Simulation summary

compound  symmetry  case  theory  remark  result
In₃GaN₂As₂  P3m1  -  vdW-DF  -  volume 22.5 A^3/atom
RuNi₂Cu  P6̄m2  -2.25% strain along the [11̄00] axis, no transverse cell relaxation  HISS  -  near-Fermi-level density of states (DOS, window half-width ≈ 0.2 eV) 0.566 states/eV per atom; Fermi velocity averaged over the Fermi surface 5.498 10⁵ m/s
Sr₂CN₂ClBr  Cm  -  HSE  -  calculated bandgap 5.33 eV
bismuth orthotantalate (BiTaO₄)  Pnc2  -  r²SCAN  -  E_f -2.36 eV atom⁻¹
iodine dioxide fluoride (IO₂F)  Cc  (010) biaxial strain, ε = +1%  PET-OMat-S+D3(BJ) (machine-learned potential)  -  volume 16.4 A^3/atom
La₂Pt  I4/mcm  -  WC  -  near-Fermi-level density of states (DOS, window half-width ≈ 0.2 eV) 1.174 states/eV per atom
HfSc₃Ta₄Ga₄  I4mm  -  GGA-PBEsol  without LO-TO splitting  highest phonon wavenumber at q = 0 (without LO–TO splitting) 234 cm⁻¹
GeSi7C8  R3m  -  PET-OMat-S+D3(BJ) (machine-learned potential)  without LO-TO splitting  highest phonon wavenumber at q = 0 (without LO–TO splitting) 926 cm⁻¹
CaZnO2  Pnma  -  r²SCAN  -  volume 11.9 A^3/atom
Ga₂AsPS₆Se₂  P1  -  r²SCAN  -  volume 24.6 A^3/atom
RbZnP  P6₃/mmc  -  r²SCAN  -  hole effective mass (harmonic mean over directions) 0.217 m₀
Al4GaNPAs3  Cm  -  r²SCAN  -  lattice constant a 12.61 Å; b 3.843 Å; cell parameter along the c axis 9.322 Å; ρ 3.811 g/cm^3; mean nearest-neighbour distance 2.218 Å; conventional-cell β 120.4 deg
Y₂OS₂  Cmc2₁  -  rVV10  -  E_f -2.81 eV atom⁻¹
TiPdNiSn  F-43m  -  r²SCAN  -  ρ 8.977 g/cm^3; mean nearest-neighbour distance 2.711 Å; lattice constant a 6.261 Å; average of the 8 shortest interatomic distances from the Sn site 2.711 Å
C2Cl4S2  P21/c  -  optB88-vdW  without LO-TO splitting  highest phonon wavenumber at q = 0 (without LO–TO splitting) 808 cm⁻¹
Heusler VRu₂Si  -  -  HSE  not the ground state; without LO-TO splitting  highest phonon wavenumber at q = 0 (without LO–TO splitting) 297 cm⁻¹
Rh2CuAl9  P-3m1  -  LDA  -  near-Fermi-level density of states (DOS, window half-width ≈ 0.4 eV) 0.422 states/eV per atom
Ru2CoAl4  R-3m  +2% uniaxial strain along [11-20], other dimensions held  PET-OMat-S (machine-learned potential)  without LO-TO splitting  highest phonon wavenumber at q = 0 (without LO–TO splitting) 333 cm⁻¹
SrThCl₆  R3̄  -  r²SCAN  -  softest optical mode frequency at q = 0 (negative if unstable) 52.01 cm⁻¹; mean clamped-ion dielectric constant 2.763; static refractive index n(0) averaged over directions 1.662; signed birefringence (nε − nω) 0.008
NiAs-type IrSb  -  +2.4% axial strain in the [11̄00] direction  HSE  -  volume 19.4 A^3/atom
Ti₃CuAl₂  P3m1  -  PET-OMAD-S (machine-learned potential)  -  E_f -0.06 eV atom⁻¹
HfMnGe  P6̄2m  -  HSE12s  -  near-Fermi-level density of states (DOS, window half-width ≈ 0.4 eV) 0.288 states/eV per atom; spin polarization near EF -47.32 %; highest spin magnetic moment among all atomic sites 4.134 Bohr magnetons
NaLiCuPS₄  I4̄  -  HSE  doubtful: the cell and its end members may not have kept one structure  formation energy referenced to the I4̄ phases of Na₂CuPS₄ and Li₂CuPS₄ -16.26 meV atom⁻¹
IrNi₂Ge₄  R3̄m  -  GGA-PBEsol  -  elastic tensor component C33 285.1 GPa; elastic tensor component C44 72.33 GPa; isotropic Poisson ratio (VRH) 0.330; polycrystalline P-wave velocity 4.832 km/s; polycrystalline transverse sound velocity 2.437 km/s; elastic Debye temperature θD 330.0 K